Calculated properties

According to MS-PBEl, the Pd_Au defect in BiAuLa (P6_3/mmc, #194) (substituted fraction x = 1/12) (remark: doubtful: it includes the strain energy of another functional's geometry) has a ΔE_sub of -0.04 eV.
According to r2SCAN+SOC, the Pb_Si defect (3-fold site) in Cu4Sc3Si4 (C2/m, #12) (substituted fraction x = 1/12) (remark: doubtful: it includes the strain energy of another functional's geometry) has a ΔE_sub of 1.58 eV.
At the r²SCAN level, Ni substituting for Nb (3-fold site) in Ba5Nb4O15 (P-3m1) (1 in 4) shows a ΔE_sub of 10.16 eV.
According to r2SCAN+SOC, the Ta_Zr defect in Zr2N2Te (P-3m1, #164) (substituted fraction x = 1/12) (remark: doubtful: it includes the strain energy of another functional's geometry) has a ΔE_sub of 2.00 eV.
At the PET-OMAD-S (machine-learned potential) level, the Bi_Sn defect in SnLaMg (P6_3/mmc, #194) (substituted fraction x = 1/12) (remark: doubtful: it relaxed to a cell whose proportions differ from the given one's by over 8%) shows a ΔE_sub of -0.06 eV.
At the r2SCAN+D3(BJ) level, the Sr_K defect in K2Te3 (Pnma, #62) (substituted fraction x = 1/16) shows a ΔE_sub of -1.16 eV.
According to GGA-PBEsol, the Zn_Ga defect (site 3 of 4) in ordered Ga0.8Al0.2P0.4Sb0.6 (R3m, #160) (substituted fraction x = 1/16) has a ΔE_sub of 0.16 eV.
According to MACE-MPA-0 (machine-learned potential), the Pt_Cu defect in stannite-type ZnCu2GeSe4 (substituted fraction x = 1/8) has a ΔE_sub of 0.92 eV.
According to LDA, the Pb_Ti defect in Ti2C (I4_1/amd, #141) (substituted fraction x = 1/16) (remark: doubtful: it includes the strain energy of another functional's geometry) has a ΔE_sub of 3.42 eV.
At the GGA-PBEsol level, Au substituting for Ag in Y2AgSn (P4/mmm) (1 in 8) shows a ΔE_sub of -0.85 eV.
At the r²SCAN level, the Pt_Ag defect in In6AgBa (P4/mmm, #123) (substituted fraction x = 1/4) (remark: doubtful) shows a ΔE_sub of -1.27 eV.
According to r2SCAN+SOC, Ti substituting for Sb in famatinite Cu3SbS4 (I-42m) (1 in 4) (remark: doubtful: it includes the strain energy of another functional's geometry) has a ΔE_sub of -3.63 eV.
According to GGA-PBEsol, the Cl_Se defect (next to 1 Nb and 2 Ti) in a sheet of TiNb2Se6 (substituted fraction x = 1/18) (remark: doubtful) has a ΔE_sub of -1.13 eV.
According to r²SCAN, the Hg_In defect in wolframite-type VInO4 (substituted fraction x = 1/4) has a ΔE_sub of 5.11 eV.
According to GGA-PBEsol, Sn substituting for As (next to 1 Al and 3 In) in In2Al3As2Sb3 (Cm) (1 in 6) (remark: doubtful) has a ΔE_sub of 1.33 eV.
At the r2SCAN+SOC level, the Ag_Mo defect in MoP2 (Cmc2_1, #36) (substituted fraction x = 1/12) (remark: doubtful: it includes the strain energy of another functional's geometry) shows a ΔE_sub of 4.10 eV.
According to HSE, the Se_Te defect (site 4 of 5) in ordered Hg0.6Zn0.4Te (Cm, #8) (substituted fraction x = 1/15) has a ΔE_sub of -0.08 eV.
According to HSE, the As_Te defect (site 3 of 3) in ordered Cd0.8Zn0.2Se0.4Te0.6 (C2, #5) (substituted fraction x = 1/9) (remark: doubtful: it includes the strain energy of another functional's geometry) has a ΔE_sub of 1.89 eV.
According to LDA, the Sb_Zr defect in ordered Zr0.5Ti0.5Te2 (P2/m, #10) (substituted fraction x = 1/4) (remark: doubtful: it includes the strain energy of another functional's geometry) has a ΔE_sub of 2.98 eV.
At the optPBE-vdW level, the Zn_Cd defect (site 6 of 7) in ordered Mg0.125Cd0.875S0.125Se0.875 (P3m1, #156) (substituted fraction x = 1/21) (remark: doubtful: it includes the strain energy of another functional's geometry) shows a ΔE_sub of -0.18 eV.
According to GGA-PBEsol, the Zn_Ga defect in GaMn2Ta (P4/mmm, #123) (substituted fraction x = 1/8) has a ΔE_sub of 0.68 eV.
According to HSE, Ga substituting for Hg in Na2HgSnSe4 (I-4) (1 in 4) (remark: doubtful: it relaxed to a cell whose proportions differ from the given one's by over 8%) has a ΔE_sub of 0.01 eV.
According to MACE-MPA-0 (machine-learned potential), the Pt_Cu defect (site 1 of 2) in luzonite Cu3AsS4 (substituted fraction x = 1/12) has a ΔE_sub of 0.74 eV.
At the MS-B86bl level, Al substituting for Mg (site 4 of 5) in Mg12In3Ga (P4/mmm) (1 in 48) (remark: doubtful: it includes the strain energy of another functional's geometry) shows a ΔE_sub of 0.26 eV.